First-principles data

formula & symmetry & system & theory & remark & result \\
\hline
gas-phase protolysis TaH3Cp2 + HCl → TaH3CpCl + CpH & - & - & ωB97X-D3(BJ) & - & Ta-Cl distance (new bond in the first product) 2.30 Å; Ta-Cl Mayer bond order (new bond in the first product) 1.10; Hirshfeld charge on the Ta in the first product 0.38 e; H-C distance (new bond in the second product) 1.11 Å; H-C Mayer bond order (new bond in the second product) 0.92 \\
hydroxylated (001) face of monoclinic-phase HfO2 bearing 7.6 bridging OH groups per square nanometer & - & Hf atom (in C7H11HfN; bonded to N and 5 C, and to 3 O of the surface) of the adsorbed product of the step O-H* + O-Hf(C5H5)(NMe2)2* → (O)2Hf(C5H5)(NMe2)* + HNMe2 (earlier: HfCp(NMe2)3 binds at O-H and loses NMe2 as HNMe2), areal coverage of 0.95 per square nanometer & PBEsol ΔSCF on r2SCAN+rVV10 geometries & its lab check passed, but had no case like this; its calibration, in a metal, may not carry over; the product may have lower forms; less sure for a transition metal in a compound & core-level Hf 4f7/2 binding energy (from the vacuum level of the adsorbate-free surface, calibrated to one measured line) 21.04 eV \\
reaction Ru(acac)2(CO)2* → Ru(acac)(CO)2* + acac* on Al-terminated RuAl(100) precovered with 1.9 CH3CH(CH2)CH3 per nm² & - & 1.61 nm² cell, acac: acetylacetonate & rev-vdW-DF2 & - & Ru-O distance in the transition state (breaking bond) 2.78 Å; magnitude of the transition state's imaginary frequency (rigid slab) 63 cm-1; net Bader charge on the adsorbate in the transition state -3.47 e; zero-point correction to the forward barrier -0.05 eV \\
AlN(0001), with three F for every four top Al atoms & - & surface Al atom (bonded to 3 N, and to C of the adsorbate; 1.7 Å below the adsorbate-free surface's top heavy atom) beside intact adsorbed InMe3, coverage 1.00 per nm² & r2SCAN+rVV10 & the slab has an unscreened polarization field; partly dissociated, with a bond stretched by over 18%; at best metastable, as a reacted form is lower; a bond of the surface opens & shortest bond length Al-N 1.91 Å; longest bond length Al-N 1.94 Å; bond length Al-C (to the adsorbate) 2.00 Å \\
a bilayer of WSSe (Se-W-S from the bottom) on WSSe (S-W-Se from the bottom) in AbA BcB stacking & - & at -4% biaxial strain, sites lettered from the bottom, anions in capitals & rev-vdW-DF2 & not checked against measurements & valence band maximum relative to the vacuum above -5.898 eV; conduction band minimum relative to the vacuum above -4.575 eV \\
first intermediate in the aqueous cleavage of the Si-Si bond of Si(OH)3-Si(SiH3)3 (a cluster model of silicon) by HF & - & 3 further explicit waters, etchant at 1 mol/L, associative path; at this point: adduct & B3LYP-D4/C-PCM & - & Si-Si distance (bond to the leaving group) 2.358 Å; Si-F distance (new bond) 1.766 Å; angle between the new bond and the bond to the leaving group 89 degrees \\
wurtzite GaN & P6_3mc, #186 & scandium on the gallium site next to a nitrogen vacancy defect, charge +2, spin 1/2, about Cs symmetry, nucleus: Ga with 3 N at 1.88 to 1.89 Å, 3.35 Å from the atom with the most spin & HSE06 & - & quadrupole coupling eQVzz/h of ⁶⁹Ga 92.0 MHz; field-gradient asymmetry η 0.06; net spin on the atom (in its Voronoi cell) 0.120 electrons; net s spin on the atom (in its PAW sphere) -0.001 electrons; net p spin on the atom (in its PAW sphere) 0.024 electrons; net d spin on the atom (in its PAW sphere) 0.008 electrons \\
CuAu-I ordered InGaAs2 & - & vanadium diffusing interstitially, an ordered alloy, path: the lowest for long-range travel within one plane, charge +2 & r2SCAN & an unconfirmed saddle; not checked against measurements & migration barrier 1.04 eV; migration volume (positive if pressure raises the barrier) 12.9 Å³; slope of the migration barrier with tensile biaxial strain in the (001) plane -40 meV/%; slope of the migration barrier with tensile strain under uniaxial stress along [100] of the tetragonal cell (minimum over orientations) -21 meV/%; slope of the migration barrier with tensile strain under uniaxial stress along [100] of the tetragonal cell (maximum over orientations) -19 meV/% \\
reaction of H3PO4 with Si(OH)2F–OSi(OH)3 (model compound for SiO2) that cleaves the Si–O linkage in aqueous solution & - & 4 extra explicit H2O, [etchant] = 1 M, associative pathway & LC-ωPBE-D3(BJ)/SMD//B3LYP-D4 & this method missed its lab check & Gibbs energy of the reactant complex relative to the separated reactants (25 °C) 13.1 kJ/mol; Gibbs energy of the first transition state relative to the separated reactants (Si-O forms and H transfer, 25 °C) 31.9 kJ/mol; Gibbs energy of the first intermediate relative to the separated reactants (adduct, 25 °C) 21.1 kJ/mol; Gibbs energy of the second transition state relative to the separated reactants (H transfer, 25 °C) 55.4 kJ/mol; Gibbs energy of the second intermediate relative to the separated reactants (adduct, 25 °C) 57.3 kJ/mol; Gibbs energy of the third transition state relative to the separated reactants (Si-O breaks, 25 °C) 58.9 kJ/mol \\
the reaction C2H2* → CHC* + H* on Al-terminated NiAl(100) & - & - & harmonic transition-state theory on r2SCAN+rVV10//rev-vdW-DF2 & the same calculation in rev-vdW-DF2 missed its lab check on barriers & log10 of the forward rate constant in s⁻¹ (200 °C) 0.5; log10 of the forward rate constant in s⁻¹ (300 °C) 2.7; log10 of the forward rate constant in s⁻¹ (400 °C) 4.3; log10 of the backward rate constant in s⁻¹ (300 °C, per site at unit coverages) 5.1; log10 of the reaction probability per collision from the gas (300 °C) 0.0 \\
subsurface interstitial H under the stepped Rh(211) surface & - & the most weakly bound atom of an adsorbed layer of 15.5 H atoms/nm² (11 per cell), with the others left on the surface, most stable site up to 2.15 Å deep & rev-vdW-DF2 & - & vibrational frequency of H in the fixed host (lowest of three modes) 608 cm⁻¹; vibrational frequency of H in the fixed host (middle of three modes) 646 cm⁻¹; vibrational frequency of H in the fixed host (highest of three modes) 718 cm⁻¹ \\
missing O atom with 2 F atoms added, near the boundary of amorphous La2O3 on amorphous SiO2 & - & 0.5 angstroms inside the La2O3 (amorphous) from interface 1 & r2SCAN & one site in one model; a metastable level in HSE06; the same calculation in HSE06 missed its lab check & transition level above valence band of amorphous La2O3 (-1/-2) 1.85 eV \\
F on N's site with added H near the interface of Al2O3 on GaN(0001) & - & at a depth of 0.4 Å in GaN, measured from interface 1 between its Ga face (0001) and Al2O3 & r2SCAN & one site in one model; not checked against measurements & passivation reaction energy (negative if exothermic) exchanging atoms with H2 molecules (Fermi level at mid-gap of GaN) 0.16 eV \\
a-Al2O3/1L-MoS2 heterostructure & - & O atom (bonded to 2 Al at 1.72 to 1.74 Å with an angle of 119°; 3.1 Å from the defect's centre; 1.6 Å into the amorphous Al2O3 from the interface) at an O dangling bond (backed by two Al) (charge -1; 1.1 Å into the amorphous Al2O3 from the interface) in a stack & PBEsol ΔSCF on HSE06+D3(BJ) geometries & atoms' shifts narrowly missed their lab check; one small model of the interface; includes a wider rearrangement of the stack & core-level O 1s binding-energy shift (relative to the same atom without the defect) -0.98 eV; initial-state part of the O 1s shift (relative to the same atom without the defect) -0.93 eV; final-state (screening) part of the O 1s shift (relative to the same atom without the defect) -0.05 eV \\
amorphous silicon oxycarbide with 9% C and no H (modelled as Si42C10O64) & - & reaction Si-C + HCl → Si-Cl + H-C of one molecule with one Si-C bond, at one 1.89 Å bond picked as typical, with the attacked Si bonded to 3 O and 1 C, and the leaving C to 4 Si at angles of 107°, 114° and 117° to the bond & rev-vdW-DF2 on r2SCAN+rVV10 geometries & the same calculation in r2SCAN+rVV10 missed its lab check on reaction energies; the glass is a bond-switching model & reaction energy (from the free gas and the empty glass, negative if favourable) 1.89 eV \\
IrCl(CO)3 on the Si-terminated IrSi(011) surface (axes b < a < c) with a precoverage of 7.6 I per nm² & - & periodic surface cell of 1.57 square nanometres & rev-vdW-DF2 & - & longest Ir-C bond length within the adsorbate 1.94 Å; longest C-O bond length within the adsorbate 1.15 Å; Ir-Cl bond length within the adsorbate 2.35 Å \\